wurtzite-derived Mg2SbN3, temperature: 300, mass of: Sb, mass: 50.9
functional: Boltzmann equation in r²SCAN, with Sb's mass set to 50.9
share of κ_lat due to interband phonon tunnelling at 300 K (r2SCAN, Boltzmann equation, mass substitution on one element): 0.49 %
four-phonon scattering fraction for heat-carrying modes at 300 K from the Boltzmann transport equation with r2SCAN and an altered atomic mass for one element: 2.7 %
mean free path above which phonons carry half of the heat at 300 K (Boltzmann transport equation, r²SCAN, altered mass for one element): 155.1 nm
κph,a (300 K, r2SCAN BTE, modified mass for one atomic species): 49.41 W/(m·K)
b-direction κph at 300 K from the Peierls–Boltzmann equation at the r²SCAN level, with one element assigned a different atomic mass: 52.97 W/(m·K)
c-axis lattice thermal conductivity at 300 K from the Boltzmann transport equation in r2SCAN with the atomic mass of one element altered: 64.06 W/(m·K)

Cd2TeSe (P-4m2, No. 115), temperature: 300, mass of: Se, mass: 127.6
functional: Boltzmann equation in r²SCAN+rVV10, with Se's mass set to 127.6
share of κ_lat due to interband phonon tunnelling at 300 K (r2SCAN, Boltzmann equation, mass substitution on one element): 1.89 %
four-phonon scattering fraction for heat-carrying modes at 300 K from the Boltzmann transport equation with r2SCAN and an altered atomic mass for one element: 33.6 %
mean free path above which phonons carry half of the heat at 300 K (Boltzmann transport equation, r²SCAN, altered mass for one element): 71.4 nm
κph,a (300 K, r2SCAN BTE, modified mass for one atomic species): 3.74 W/(m·K)
b-direction κph at 300 K from the Peierls–Boltzmann equation at the r²SCAN level, with one element assigned a different atomic mass: 3.74 W/(m·K)
c-axis lattice thermal conductivity at 300 K from the Boltzmann transport equation in r2SCAN with the atomic mass of one element altered: 3.45 W/(m·K)

Os2Ge3 (Pbcn, No. 60), temperature: 300, mass of: Os, mass: 101.1
functional: Boltzmann equation in r²SCAN, with Os's mass set to 101.1
share of κ_lat due to interband phonon tunnelling at 300 K (r2SCAN, Boltzmann equation, mass substitution on one element): 14.65 %
four-phonon scattering fraction for heat-carrying modes at 300 K from the Boltzmann transport equation with r2SCAN and an altered atomic mass for one element: 6.1 %
mean free path above which phonons carry half of the heat at 300 K (Boltzmann transport equation, r²SCAN, altered mass for one element): 52.6 nm
κph,a (300 K, r2SCAN BTE, modified mass for one atomic species): 3.18 W/(m·K)
b-direction κph at 300 K from the Peierls–Boltzmann equation at the r²SCAN level, with one element assigned a different atomic mass: 3.66 W/(m·K)
c-axis lattice thermal conductivity at 300 K from the Boltzmann transport equation in r2SCAN with the atomic mass of one element altered: 4.69 W/(m·K)

SrPt3O6 (Cmmm), temperature: 300, mass of: Pt, mass: 106.4
functional: Boltzmann equation in r²SCAN, with Pt's mass set to 106.4
share of κ_lat due to interband phonon tunnelling at 300 K (r2SCAN, Boltzmann equation, mass substitution on one element): 0.51 %
four-phonon scattering fraction for heat-carrying modes at 300 K from the Boltzmann transport equation with r2SCAN and an altered atomic mass for one element: 7.2 %
mean free path above which phonons carry half of the heat at 300 K (Boltzmann transport equation, r²SCAN, altered mass for one element): 152.8 nm
κph,a (300 K, r2SCAN BTE, modified mass for one atomic species): 34.22 W/(m·K)
b-direction κph at 300 K from the Peierls–Boltzmann equation at the r²SCAN level, with one element assigned a different atomic mass: 32.96 W/(m·K)
c-axis lattice thermal conductivity at 300 K from the Boltzmann transport equation in r2SCAN with the atomic mass of one element altered: 42.76 W/(m·K)

LuCuO2 (R-3m, No. 166), temperature: 300, mass of: Lu, mass: 45.0
functional: Boltzmann equation in r²SCAN, with Lu's mass set to 45
share of κ_lat due to interband phonon tunnelling at 300 K (r2SCAN, Boltzmann equation, mass substitution on one element): 0.66 %
four-phonon scattering fraction for heat-carrying modes at 300 K from the Boltzmann transport equation with r2SCAN and an altered atomic mass for one element: 13.5 %
mean free path above which phonons carry half of the heat at 300 K (Boltzmann transport equation, r²SCAN, altered mass for one element): 79.5 nm
κph,a (300 K, r2SCAN BTE, modified mass for one atomic species): 19.72 W/(m·K)
b-direction κph at 300 K from the Peierls–Boltzmann equation at the r²SCAN level, with one element assigned a different atomic mass: 19.72 W/(m·K)
c-axis lattice thermal conductivity at 300 K from the Boltzmann transport equation in r2SCAN with the atomic mass of one element altered: 25.71 W/(m·K)

wurtzite-derived Zn2PN3, temperature: 300, grain: 20, mass of: P, mass: 65.4
functional: Boltzmann equation in r²SCAN, with P's mass set to 65.4
share of κ_lat due to interband phonon tunnelling at 300 K (r2SCAN, Boltzmann equation, mass substitution on one element): 1.00 %
four-phonon scattering fraction for heat-carrying modes at 300 K from the Boltzmann transport equation with r2SCAN and an altered atomic mass for one element: 4.0 %
mean free path above which phonons carry half of the heat at 300 K (Boltzmann transport equation, r²SCAN, altered mass for one element): 302.8 nm
κph,a (300 K, r2SCAN BTE, modified mass for one atomic species): 29.84 W/(m·K)
b-direction κph at 300 K from the Peierls–Boltzmann equation at the r²SCAN level, with one element assigned a different atomic mass: 28.24 W/(m·K)
c-axis lattice thermal conductivity at 300 K from the Boltzmann transport equation in r2SCAN with the atomic mass of one element altered: 34.00 W/(m·K)

chalcopyrite cadmium silicon arsenide (I-42d, No. 122), temperature: 300, grain: 20, mass of: Cd, mass: 24.3
functional: Boltzmann equation in r²SCAN+rVV10, with Cd's mass set to 24.3
share of κ_lat due to interband phonon tunnelling at 300 K (r2SCAN, Boltzmann equation, mass substitution on one element): 1.00 %
four-phonon scattering fraction for heat-carrying modes at 300 K from the Boltzmann transport equation with r2SCAN and an altered atomic mass for one element: 16.0 %
mean free path above which phonons carry half of the heat at 300 K (Boltzmann transport equation, r²SCAN, altered mass for one element): 181.0 nm
κph,a (300 K, r2SCAN BTE, modified mass for one atomic species): 16.31 W/(m·K)
b-direction κph at 300 K from the Peierls–Boltzmann equation at the r²SCAN level, with one element assigned a different atomic mass: 16.31 W/(m·K)
c-axis lattice thermal conductivity at 300 K from the Boltzmann transport equation in r2SCAN with the atomic mass of one element altered: 13.81 W/(m·K)

Hg2SnSiP4 (I-4), temperature: 300, mass of: Hg, mass: 24.3
functional: Boltzmann equation in r²SCAN, with Hg's mass set to 24.3
share of κ_lat due to interband phonon tunnelling at 300 K (r2SCAN, Boltzmann equation, mass substitution on one element): 2.39 %
four-phonon scattering fraction for heat-carrying modes at 300 K from the Boltzmann transport equation with r2SCAN and an altered atomic mass for one element: 14.2 %
mean free path above which phonons carry half of the heat at 300 K (Boltzmann transport equation, r²SCAN, altered mass for one element): 135.0 nm
κph,a (300 K, r2SCAN BTE, modified mass for one atomic species): 7.23 W/(m·K)
b-direction κph at 300 K from the Peierls–Boltzmann equation at the r²SCAN level, with one element assigned a different atomic mass: 7.23 W/(m·K)
c-axis lattice thermal conductivity at 300 K from the Boltzmann transport equation in r2SCAN with the atomic mass of one element altered: 6.80 W/(m·K)

CaPtTeO6 (P312, No. 149), temperature: 300, mass of: Ca, mass: 138.9
functional: Boltzmann equation in r²SCAN, with Ca's mass set to 138.9
share of κ_lat due to interband phonon tunnelling at 300 K (r2SCAN, Boltzmann equation, mass substitution on one element): 0.84 %
four-phonon scattering fraction for heat-carrying modes at 300 K from the Boltzmann transport equation with r2SCAN and an altered atomic mass for one element: 6.4 %
mean free path above which phonons carry half of the heat at 300 K (Boltzmann transport equation, r²SCAN, altered mass for one element): 45.1 nm
κph,a (300 K, r2SCAN BTE, modified mass for one atomic species): 14.65 W/(m·K)
b-direction κph at 300 K from the Peierls–Boltzmann equation at the r²SCAN level, with one element assigned a different atomic mass: 14.65 W/(m·K)
c-axis lattice thermal conductivity at 300 K from the Boltzmann transport equation in r2SCAN with the atomic mass of one element altered: 5.66 W/(m·K)

Ga4GeSb2Se (I-42m, No. 121), temperature: 300, mass of: Se, mass: 127.6
functional: Boltzmann equation in r²SCAN+rVV10, with Se's mass set to 127.6
share of κ_lat due to interband phonon tunnelling at 300 K (r2SCAN, Boltzmann equation, mass substitution on one element): 1.12 %
four-phonon scattering fraction for heat-carrying modes at 300 K from the Boltzmann transport equation with r2SCAN and an altered atomic mass for one element: 10.0 %
mean free path above which phonons carry half of the heat at 300 K (Boltzmann transport equation, r²SCAN, altered mass for one element): 184.1 nm
κph,a (300 K, r2SCAN BTE, modified mass for one atomic species): 10.98 W/(m·K)
b-direction κph at 300 K from the Peierls–Boltzmann equation at the r²SCAN level, with one element assigned a different atomic mass: 10.98 W/(m·K)
c-axis lattice thermal conductivity at 300 K from the Boltzmann transport equation in r2SCAN with the atomic mass of one element altered: 10.83 W/(m·K)

Sr3GeN3 (R-3, No. 148), temperature: 300, mass of: Sr, mass: 40.1
functional: Boltzmann equation in r²SCAN, with Sr's mass set to 40.1
share of κ_lat due to interband phonon tunnelling at 300 K (r2SCAN, Boltzmann equation, mass substitution on one element): 5.88 %
four-phonon scattering fraction for heat-carrying modes at 300 K from the Boltzmann transport equation with r2SCAN and an altered atomic mass for one element: 3.7 %
mean free path above which phonons carry half of the heat at 300 K (Boltzmann transport equation, r²SCAN, altered mass for one element): 46.2 nm
κph,a (300 K, r2SCAN BTE, modified mass for one atomic species): 5.76 W/(m·K)
b-direction κph at 300 K from the Peierls–Boltzmann equation at the r²SCAN level, with one element assigned a different atomic mass: 5.76 W/(m·K)
c-axis lattice thermal conductivity at 300 K from the Boltzmann transport equation in r2SCAN with the atomic mass of one element altered: 5.26 W/(m·K)

AlGeO3 (P-31m), temperature: 300, grain: 20, mass of: Al, mass: 69.7
functional: Boltzmann equation in r²SCAN, with Al's mass set to 69.7
share of κ_lat due to interband phonon tunnelling at 300 K (r2SCAN, Boltzmann equation, mass substitution on one element): 1.24 %
four-phonon scattering fraction for heat-carrying modes at 300 K from the Boltzmann transport equation with r2SCAN and an altered atomic mass for one element: 2.2 %
mean free path above which phonons carry half of the heat at 300 K (Boltzmann transport equation, r²SCAN, altered mass for one element): 231.9 nm
κph,a (300 K, r2SCAN BTE, modified mass for one atomic species): 47.27 W/(m·K)
b-direction κph at 300 K from the Peierls–Boltzmann equation at the r²SCAN level, with one element assigned a different atomic mass: 47.27 W/(m·K)
c-axis lattice thermal conductivity at 300 K from the Boltzmann transport equation in r2SCAN with the atomic mass of one element altered: 26.04 W/(m·K)

Cu3Ga3SiTe8 (P-4, No. 81), temperature: 300, mass of: Te, mass: 79.0
functional: Boltzmann equation in r²SCAN, with Te's mass set to 79
share of κ_lat due to interband phonon tunnelling at 300 K (r2SCAN, Boltzmann equation, mass substitution on one element): 1.82 %
four-phonon scattering fraction for heat-carrying modes at 300 K from the Boltzmann transport equation with r2SCAN and an altered atomic mass for one element: 8.5 %
mean free path above which phonons carry half of the heat at 300 K (Boltzmann transport equation, r²SCAN, altered mass for one element): 178.5 nm
κph,a (300 K, r2SCAN BTE, modified mass for one atomic species): 6.12 W/(m·K)
b-direction κph at 300 K from the Peierls–Boltzmann equation at the r²SCAN level, with one element assigned a different atomic mass: 6.12 W/(m·K)
c-axis lattice thermal conductivity at 300 K from the Boltzmann transport equation in r2SCAN with the atomic mass of one element altered: 6.39 W/(m·K)

Cu2HgSiTe2S2 (C2), temperature: 300, mass of: S, mass: 79.0
functional: Boltzmann equation in r²SCAN+rVV10, with S's mass set to 79
share of κ_lat due to interband phonon tunnelling at 300 K (r2SCAN, Boltzmann equation, mass substitution on one element): 6.47 %
four-phonon scattering fraction for heat-carrying modes at 300 K from the Boltzmann transport equation with r2SCAN and an altered atomic mass for one element: 23.1 %
mean free path above which phonons carry half of the heat at 300 K (Boltzmann transport equation, r²SCAN, altered mass for one element): 50.2 nm
κph,a (300 K, r2SCAN BTE, modified mass for one atomic species): 1.30 W/(m·K)
b-direction κph at 300 K from the Peierls–Boltzmann equation at the r²SCAN level, with one element assigned a different atomic mass: 1.42 W/(m·K)
c-axis lattice thermal conductivity at 300 K from the Boltzmann transport equation in r2SCAN with the atomic mass of one element altered: 1.62 W/(m·K)

wolframite InTaO4 (P2/c), temperature: 300, mass of: Ta, mass: 92.9
functional: Boltzmann equation in r²SCAN, with Ta's mass set to 92.9
share of κ_lat due to interband phonon tunnelling at 300 K (r2SCAN, Boltzmann equation, mass substitution on one element): 2.85 %
four-phonon scattering fraction for heat-carrying modes at 300 K from the Boltzmann transport equation with r2SCAN and an altered atomic mass for one element: 3.6 %
mean free path above which phonons carry half of the heat at 300 K (Boltzmann transport equation, r²SCAN, altered mass for one element): 51.6 nm
κph,a (300 K, r2SCAN BTE, modified mass for one atomic species): 12.56 W/(m·K)
b-direction κph at 300 K from the Peierls–Boltzmann equation at the r²SCAN level, with one element assigned a different atomic mass: 9.08 W/(m·K)
c-axis lattice thermal conductivity at 300 K from the Boltzmann transport equation in r2SCAN with the atomic mass of one element altered: 15.09 W/(m·K)

CuGaTeS (Cc), temperature: 300, mass of: Ga, mass: 27.0
functional: Boltzmann equation in r²SCAN, with Ga's mass set to 27
share of κ_lat due to interband phonon tunnelling at 300 K (r2SCAN, Boltzmann equation, mass substitution on one element): 1.15 %
four-phonon scattering fraction for heat-carrying modes at 300 K from the Boltzmann transport equation with r2SCAN and an altered atomic mass for one element: 9.6 %
mean free path above which phonons carry half of the heat at 300 K (Boltzmann transport equation, r²SCAN, altered mass for one element): 150.2 nm
κph,a (300 K, r2SCAN BTE, modified mass for one atomic species): 7.11 W/(m·K)
b-direction κph at 300 K from the Peierls–Boltzmann equation at the r²SCAN level, with one element assigned a different atomic mass: 5.96 W/(m·K)
c-axis lattice thermal conductivity at 300 K from the Boltzmann transport equation in r2SCAN with the atomic mass of one element altered: 7.61 W/(m·K)

Ca2GeO4 (Pnma), temperature: 300, mass of: Ca, mass: 130.0
functional: Boltzmann equation in r²SCAN, with Ca's mass set to 130
share of κ_lat due to interband phonon tunnelling at 300 K (r2SCAN, Boltzmann equation, mass substitution on one element): 5.00 %
four-phonon scattering fraction for heat-carrying modes at 300 K from the Boltzmann transport equation with r2SCAN and an altered atomic mass for one element: 4.0 %
mean free path above which phonons carry half of the heat at 300 K (Boltzmann transport equation, r²SCAN, altered mass for one element): 73.3 nm
κph,a (300 K, r2SCAN BTE, modified mass for one atomic species): 3.85 W/(m·K)
b-direction κph at 300 K from the Peierls–Boltzmann equation at the r²SCAN level, with one element assigned a different atomic mass: 5.98 W/(m·K)
c-axis lattice thermal conductivity at 300 K from the Boltzmann transport equation in r2SCAN with the atomic mass of one element altered: 6.34 W/(m·K)

AgZnInTe3 (Cm, No. 8), temperature: 300, mass of: Te, mass: 79.0
functional: Boltzmann equation in r²SCAN, with Te's mass set to 79
share of κ_lat due to interband phonon tunnelling at 300 K (r2SCAN, Boltzmann equation, mass substitution on one element): 2.85 %
four-phonon scattering fraction for heat-carrying modes at 300 K from the Boltzmann transport equation with r2SCAN and an altered atomic mass for one element: 26.4 %
mean free path above which phonons carry half of the heat at 300 K (Boltzmann transport equation, r²SCAN, altered mass for one element): 129.0 nm
κph,a (300 K, r2SCAN BTE, modified mass for one atomic species): 2.54 W/(m·K)
b-direction κph at 300 K from the Peierls–Boltzmann equation at the r²SCAN level, with one element assigned a different atomic mass: 2.97 W/(m·K)
c-axis lattice thermal conductivity at 300 K from the Boltzmann transport equation in r2SCAN with the atomic mass of one element altered: 2.33 W/(m·K)

Mg3ZnSe4 (Pmn21), temperature: 300, mass of: Zn, mass: 115.0
functional: Boltzmann equation in r²SCAN+rVV10, with Zn's mass set to 115
share of κ_lat due to interband phonon tunnelling at 300 K (r2SCAN, Boltzmann equation, mass substitution on one element): 1.44 %
four-phonon scattering fraction for heat-carrying modes at 300 K from the Boltzmann transport equation with r2SCAN and an altered atomic mass for one element: 14.6 %
mean free path above which phonons carry half of the heat at 300 K (Boltzmann transport equation, r²SCAN, altered mass for one element): 111.2 nm
κph,a (300 K, r2SCAN BTE, modified mass for one atomic species): 8.06 W/(m·K)
b-direction κph at 300 K from the Peierls–Boltzmann equation at the r²SCAN level, with one element assigned a different atomic mass: 7.26 W/(m·K)
c-axis lattice thermal conductivity at 300 K from the Boltzmann transport equation in r2SCAN with the atomic mass of one element altered: 8.30 W/(m·K)

InAlO3 (P6_3/mmc, No. 194), temperature: 300, mass of: Al, mass: 69.7
functional: Boltzmann equation in r²SCAN, with Al's mass set to 69.7
share of κ_lat due to interband phonon tunnelling at 300 K (r2SCAN, Boltzmann equation, mass substitution on one element): 1.00 %
four-phonon scattering fraction for heat-carrying modes at 300 K from the Boltzmann transport equation with r2SCAN and an altered atomic mass for one element: 2.9 %
mean free path above which phonons carry half of the heat at 300 K (Boltzmann transport equation, r²SCAN, altered mass for one element): 140.8 nm
κph,a (300 K, r2SCAN BTE, modified mass for one atomic species): 32.13 W/(m·K)
b-direction κph at 300 K from the Peierls–Boltzmann equation at the r²SCAN level, with one element assigned a different atomic mass: 32.13 W/(m·K)
c-axis lattice thermal conductivity at 300 K from the Boltzmann transport equation in r2SCAN with the atomic mass of one element altered: 28.81 W/(m·K)

lead hexaselenohypodiphosphate (P2_1/c, No. 14), temperature: 300, mass of: Pb, mass: 118.7
functional: Boltzmann equation in r²SCAN+rVV10, with Pb's mass set to 118.7
share of κ_lat due to interband phonon tunnelling at 300 K (r2SCAN, Boltzmann equation, mass substitution on one element): 33.97 %
four-phonon scattering fraction for heat-carrying modes at 300 K from the Boltzmann transport equation with r2SCAN and an altered atomic mass for one element: 23.4 %
mean free path above which phonons carry half of the heat at 300 K (Boltzmann transport equation, r²SCAN, altered mass for one element): 12.4 nm
κph,a (300 K, r2SCAN BTE, modified mass for one atomic species): 0.47 W/(m·K)
b-direction κph at 300 K from the Peierls–Boltzmann equation at the r²SCAN level, with one element assigned a different atomic mass: 0.43 W/(m·K)
c-axis lattice thermal conductivity at 300 K from the Boltzmann transport equation in r2SCAN with the atomic mass of one element altered: 0.53 W/(m·K)

HfSi2O6 (C2/c), temperature: 300, mass of: Si, mass: 178.5
functional: Boltzmann equation in r²SCAN, with Si's mass set to 178.5
share of κ_lat due to interband phonon tunnelling at 300 K (r2SCAN, Boltzmann equation, mass substitution on one element): 2.76 %
four-phonon scattering fraction for heat-carrying modes at 300 K from the Boltzmann transport equation with r2SCAN and an altered atomic mass for one element: 9.3 %
mean free path above which phonons carry half of the heat at 300 K (Boltzmann transport equation, r²SCAN, altered mass for one element): 72.8 nm
κph,a (300 K, r2SCAN BTE, modified mass for one atomic species): 7.96 W/(m·K)
b-direction κph at 300 K from the Peierls–Boltzmann equation at the r²SCAN level, with one element assigned a different atomic mass: 7.44 W/(m·K)
c-axis lattice thermal conductivity at 300 K from the Boltzmann transport equation in r2SCAN with the atomic mass of one element altered: 11.06 W/(m·K)

CaGaON (Pca21), temperature: 300, mass of: Ga, mass: 114.8
functional: Boltzmann equation in r²SCAN, with Ga's mass set to 114.8
share of κ_lat due to interband phonon tunnelling at 300 K (r2SCAN, Boltzmann equation, mass substitution on one element): 7.46 %
four-phonon scattering fraction for heat-carrying modes at 300 K from the Boltzmann transport equation with r2SCAN and an altered atomic mass for one element: 8.7 %
mean free path above which phonons carry half of the heat at 300 K (Boltzmann transport equation, r²SCAN, altered mass for one element): 14.0 nm
κph,a (300 K, r2SCAN BTE, modified mass for one atomic species): 7.54 W/(m·K)
b-direction κph at 300 K from the Peierls–Boltzmann equation at the r²SCAN level, with one element assigned a different atomic mass: 5.58 W/(m·K)
c-axis lattice thermal conductivity at 300 K from the Boltzmann transport equation in r2SCAN with the atomic mass of one element altered: 8.41 W/(m·K)

YBiO3 (R3c, No. 161), temperature: 300, mass of: Y, mass: 45.0
functional: Boltzmann equation in r²SCAN, with Y's mass set to 45
share of κ_lat due to interband phonon tunnelling at 300 K (r2SCAN, Boltzmann equation, mass substitution on one element): 12.80 %
four-phonon scattering fraction for heat-carrying modes at 300 K from the Boltzmann transport equation with r2SCAN and an altered atomic mass for one element: 14.0 %
mean free path above which phonons carry half of the heat at 300 K (Boltzmann transport equation, r²SCAN, altered mass for one element): 36.1 nm
κph,a (300 K, r2SCAN BTE, modified mass for one atomic species): 3.33 W/(m·K)
b-direction κph at 300 K from the Peierls–Boltzmann equation at the r²SCAN level, with one element assigned a different atomic mass: 3.33 W/(m·K)
c-axis lattice thermal conductivity at 300 K from the Boltzmann transport equation in r2SCAN with the atomic mass of one element altered: 3.47 W/(m·K)

Cd5OS4 (I-4m2, No. 119), temperature: 300, mass of: O, mass: 79.0
functional: Boltzmann equation in r²SCAN+rVV10, with O's mass set to 79
share of κ_lat due to interband phonon tunnelling at 300 K (r2SCAN, Boltzmann equation, mass substitution on one element): 3.51 %
four-phonon scattering fraction for heat-carrying modes at 300 K from the Boltzmann transport equation with r2SCAN and an altered atomic mass for one element: 29.5 %
mean free path above which phonons carry half of the heat at 300 K (Boltzmann transport equation, r²SCAN, altered mass for one element): 33.9 nm
κph,a (300 K, r2SCAN BTE, modified mass for one atomic species): 4.80 W/(m·K)
b-direction κph at 300 K from the Peierls–Boltzmann equation at the r²SCAN level, with one element assigned a different atomic mass: 4.80 W/(m·K)
c-axis lattice thermal conductivity at 300 K from the Boltzmann transport equation in r2SCAN with the atomic mass of one element altered: 3.06 W/(m·K)

Zn4TeS3 (R3m, No. 160), temperature: 300, grain: 20, mass of: Zn, mass: 32.1
functional: Boltzmann equation in r²SCAN+rVV10, with Zn's mass set to 32.1
share of κ_lat due to interband phonon tunnelling at 300 K (r2SCAN, Boltzmann equation, mass substitution on one element): 2.00 %
four-phonon scattering fraction for heat-carrying modes at 300 K from the Boltzmann transport equation with r2SCAN and an altered atomic mass for one element: 14.0 %
mean free path above which phonons carry half of the heat at 300 K (Boltzmann transport equation, r²SCAN, altered mass for one element): 62.2 nm
κph,a (300 K, r2SCAN BTE, modified mass for one atomic species): 15.08 W/(m·K)
b-direction κph at 300 K from the Peierls–Boltzmann equation at the r²SCAN level, with one element assigned a different atomic mass: 15.08 W/(m·K)
c-axis lattice thermal conductivity at 300 K from the Boltzmann transport equation in r2SCAN with the atomic mass of one element altered: 7.85 W/(m·K)

Cd4ZnSe5 (R3m, No. 160), temperature: 300, mass of: Se, mass: 32.1
functional: Boltzmann equation in r²SCAN, with Se's mass set to 32.1
share of κ_lat due to interband phonon tunnelling at 300 K (r2SCAN, Boltzmann equation, mass substitution on one element): 2.00 %
four-phonon scattering fraction for heat-carrying modes at 300 K from the Boltzmann transport equation with r2SCAN and an altered atomic mass for one element: 31.8 %
mean free path above which phonons carry half of the heat at 300 K (Boltzmann transport equation, r²SCAN, altered mass for one element): 127.2 nm
κph,a (300 K, r2SCAN BTE, modified mass for one atomic species): 6.09 W/(m·K)
b-direction κph at 300 K from the Peierls–Boltzmann equation at the r²SCAN level, with one element assigned a different atomic mass: 6.09 W/(m·K)
c-axis lattice thermal conductivity at 300 K from the Boltzmann transport equation in r2SCAN with the atomic mass of one element altered: 5.35 W/(m·K)

monazite-type bismuth phosphate (P2_1/c, No. 14), temperature: 300, mass of: Bi, mass: 138.9
functional: Boltzmann equation in r²SCAN, with Bi's mass set to 138.9
share of κ_lat due to interband phonon tunnelling at 300 K (r2SCAN, Boltzmann equation, mass substitution on one element): 30.76 %
four-phonon scattering fraction for heat-carrying modes at 300 K from the Boltzmann transport equation with r2SCAN and an altered atomic mass for one element: 14.2 %
mean free path above which phonons carry half of the heat at 300 K (Boltzmann transport equation, r²SCAN, altered mass for one element): 3.0 nm
κph,a (300 K, r2SCAN BTE, modified mass for one atomic species): 1.81 W/(m·K)
b-direction κph at 300 K from the Peierls–Boltzmann equation at the r²SCAN level, with one element assigned a different atomic mass: 1.41 W/(m·K)
c-axis lattice thermal conductivity at 300 K from the Boltzmann transport equation in r2SCAN with the atomic mass of one element altered: 1.66 W/(m·K)

TiSn2O4 (P42/mbc), temperature: 300, grain: 20, mass of: Sn, mass: 300.0
functional: Boltzmann equation in r²SCAN, with Sn's mass set to 300
share of κ_lat due to interband phonon tunnelling at 300 K (r2SCAN, Boltzmann equation, mass substitution on one element): 15.90 %
four-phonon scattering fraction for heat-carrying modes at 300 K from the Boltzmann transport equation with r2SCAN and an altered atomic mass for one element: 12.8 %
mean free path above which phonons carry half of the heat at 300 K (Boltzmann transport equation, r²SCAN, altered mass for one element): 21.7 nm
κph,a (300 K, r2SCAN BTE, modified mass for one atomic species): 1.77 W/(m·K)
b-direction κph at 300 K from the Peierls–Boltzmann equation at the r²SCAN level, with one element assigned a different atomic mass: 1.77 W/(m·K)
c-axis lattice thermal conductivity at 300 K from the Boltzmann transport equation in r2SCAN with the atomic mass of one element altered: 5.71 W/(m·K)

MgCd3Se4 (P-43m, No. 215), temperature: 300, mass of: Mg, mass: 58.0
functional: Boltzmann equation in r²SCAN+rVV10, with Mg's mass set to 58
share of κ_lat due to interband phonon tunnelling at 300 K (r2SCAN, Boltzmann equation, mass substitution on one element): 4.00 %
four-phonon scattering fraction for heat-carrying modes at 300 K from the Boltzmann transport equation with r2SCAN and an altered atomic mass for one element: 26.0 %
mean free path above which phonons carry half of the heat at 300 K (Boltzmann transport equation, r²SCAN, altered mass for one element): 106.2 nm
κph,a (300 K, r2SCAN BTE, modified mass for one atomic species): 4.93 W/(m·K)
b-direction κph at 300 K from the Peierls–Boltzmann equation at the r²SCAN level, with one element assigned a different atomic mass: 4.93 W/(m·K)
c-axis lattice thermal conductivity at 300 K from the Boltzmann transport equation in r2SCAN with the atomic mass of one element altered: 4.93 W/(m·K)

MgZnPtO4 (P4_122, No. 91), temperature: 300, grain: 20, mass of: Pt, mass: 24.3
functional: Boltzmann equation in r²SCAN, with Pt's mass set to 24.3
share of κ_lat due to interband phonon tunnelling at 300 K (r2SCAN, Boltzmann equation, mass substitution on one element): 2.07 %
four-phonon scattering fraction for heat-carrying modes at 300 K from the Boltzmann transport equation with r2SCAN and an altered atomic mass for one element: 3.3 %
mean free path above which phonons carry half of the heat at 300 K (Boltzmann transport equation, r²SCAN, altered mass for one element): 178.0 nm
κph,a (300 K, r2SCAN BTE, modified mass for one atomic species): 22.78 W/(m·K)
b-direction κph at 300 K from the Peierls–Boltzmann equation at the r²SCAN level, with one element assigned a different atomic mass: 22.78 W/(m·K)
c-axis lattice thermal conductivity at 300 K from the Boltzmann transport equation in r2SCAN with the atomic mass of one element altered: 24.69 W/(m·K)

SnSiTe2 (Pm, No. 6), temperature: 300, mass of: Si, mass: 72.6
functional: Boltzmann equation in r²SCAN+rVV10, with Si's mass set to 72.6
share of κ_lat due to interband phonon tunnelling at 300 K (r2SCAN, Boltzmann equation, mass substitution on one element): 5.49 %
four-phonon scattering fraction for heat-carrying modes at 300 K from the Boltzmann transport equation with r2SCAN and an altered atomic mass for one element: 10.6 %
mean free path above which phonons carry half of the heat at 300 K (Boltzmann transport equation, r²SCAN, altered mass for one element): 7.5 nm
κph,a (300 K, r2SCAN BTE, modified mass for one atomic species): 1.75 W/(m·K)
b-direction κph at 300 K from the Peierls–Boltzmann equation at the r²SCAN level, with one element assigned a different atomic mass: 2.48 W/(m·K)
c-axis lattice thermal conductivity at 300 K from the Boltzmann transport equation in r2SCAN with the atomic mass of one element altered: 1.57 W/(m·K)